First-principles data

According to PBEsol, the Σ3 (111)[1-10] symmetric tilt CSL boundary in CsCl-type RhAl with Al substituted by W (1 solute atom per 0.61 nm²) (remark: not checked against measurements; the fracture surfaces are metastable) has a Rice-Wang change in the work of separation per solute atom (negative if embrittling) (solute left where the cleavage finds it) of -0.99 eV.
According to PBEsol, N at an interstitial site of the Σ5 (310)[001] symmetrical tilt boundary in CsCl-structured RuAl (1 solute atom per 0.84 nm²) (remark: not checked against measurements) has a Rice-Wang change in the work of separation per solute atom (negative if embrittling) (solute left where the cleavage finds it) of -0.54 eV.
At the RPBE level, Zr segregated at the Σ7 (21-30)[0001] symmetric tilt grain boundary in hcp Ru (1 solute atom per 0.61 nm²) (remark: only its sign in r2SCAN was checked against measurements; the host has moments that may be an artifact) shows a Rice-Wang change in the work of separation per solute atom (negative if embrittling) (solute left where the cleavage finds it) of 0.45 eV.
At the PBEsol level, Al-site Cl at the [001] symmetric tilt Σ5 (210) boundary in the L1₂ intermetallic Al<sub>3</sub>Sc (1 solute atom per 1.12 nm²) (remark: not checked against measurements) shows a Rice-Wang change in the work of separation per solute atom (negative if embrittling) (solute at its most stable site on either fracture surface) of -2.74 eV.
According to PBEsol, Sb substituting for Si at the Σ5 (310)[001] symmetric tilt grain boundary in fluorite CoSi<sub>2</sub> (1 solute atom per 0.89 nm²) (remark: not checked against measurements; the fracture surfaces are metastable) has a Rice-Wang change in the work of separation per solute atom (negative if embrittling) (solute left where the cleavage finds it) of 0.04 eV.
According to r2SCAN, Pd in the symmetric tilt Σ3(112)/[1-10] GB of fcc Cu (1 solute atom per 0.63 nm²) (remark: only its sign was checked against measurements) has a Rice-Wang change in the work of separation per solute atom (negative if embrittling) (solute at its most stable site on either fracture surface) of 0.00 eV and a change in the work of separation per area (solute at its most stable site on either fracture surface) of 0.00 J/m².
According to r2SCAN, Sn at the Σ13 (510) symmetric tilt grain boundary about [001] in bcc Mo (1 solute atom per 0.76 nm²) (remark: only its sign was checked against measurements) has a Rice-Wang change in the work of separation per solute atom (negative if embrittling) (solute left where the cleavage finds it) of -1.65 eV and a change in the work of separation per area (solute left where the cleavage finds it) of -0.35 J/m².
According to PBEsol, Ti substituting for Ni at the Σ9 (221)[1-10] symmetric tilt grain boundary in CsCl-type NiAl (1 solute atom per 0.74 nm²) (remark: not checked against measurements; the cut leaves faces that lie above the crystal's plain ones) has a Rice-Wang change in the work of separation per solute atom (negative if embrittling) (solute left where the cleavage finds it) of -0.22 eV.
At the PBEsol level, interstitial F at the Σ11 (113)[1-10] symmetric tilt grain boundary in fluorite NiSi2 (one solute atom per 0.72 nm²) (remark: not checked against measurements) shows a Rice-Wang change in the work of separation per solute atom (negative if embrittling) (solute at its most stable site on either fracture surface) of -1.13 eV.
According to r2SCAN, Si-site Sb at the commensurate WSi<sub>2</sub>(110)/TaN(0001) heterointerface, with tetragonal WSi<sub>2</sub> and Ta-terminated TaN of WC type (area per solute 0.71 nm², supercell with 4:9 surface cells, rotation angle 0.2°, in-plane strains in TaN of 3.1% and 2.3%) (remark: this method missed its lab check; an idealized interface, with no sites tried inside the TaN; the host has moments that may be an artifact; the conductor would break within itself first) has a Rice-Wang change in the work of separation per solute atom (negative if embrittling) (solute on the TaN fracture surface) of -3.39 eV and a change in the work of separation per area (solute on the TaN fracture surface) of -0.77 J/m².